Calculated properties

* MoPt5Cu4 in P4/mmm, tetragonal, +1% isotropic strain within the (001) plane: DFT-PBEsol density of states within about 0.2 eV of the Fermi level 0.788 states/eV per atom, energy relative to the unstrained cell 1.851 meV/atom, mean in-plane stress, positive in tension 2.055 GPa
* Hf3AlN in Cmcm: DFT (r2SCAN) density of states within about 0.2 eV of the Fermi level 0.449 states/eV per atom, shear modulus (Hill average) 107.8 GPa, Young's modulus (Hill average) 264.9 GPa, Poisson's ratio (Hill average) 0.229, longitudinal speed of sound in a polycrystal 5.157 km/s, transverse speed of sound in a polycrystal 3.059 km/s; vs lab value: Hf3AlN (phase not stated): shear modulus = 100 GPa (ceramic), Young's modulus = 246 GPa (ceramic)
* TiAlMo5 in Fmm2, orthorhombic, at 3 GPa: DFT-PBEsol density of states within about 0.2 eV of the Fermi level 0.718 states/eV per atom
* ZrHfCu in P4/nmm: optB86b-vdW density of states within about 0.2 eV of the Fermi level 0.614 states/eV per atom
* In2GaP2As in Immm, orthorhombic, at 5 GPa: hybrid DFT (HSE06) density of states within about 0.2 eV of the Fermi level 0.414 states/eV per atom
* In2Al2PAs3 in Cmmm: mBEEF density of states within about 0.2 eV of the Fermi level 0.435 states/eV per atom
* W in Im-3m, cubic, under uniaxial strain of -2.25% in the [111] direction: rSCAN density of states within about 0.2 eV of the Fermi level 0.442 states/eV per atom, mean Fermi velocity 8.284 10⁵ m/s
* Co2B3 in P6_3/mmc, hexagonal, lattice parameters set to Ru2B3 values: WC density of states within about 0.2 eV of the Fermi level 0.766 states/eV per atom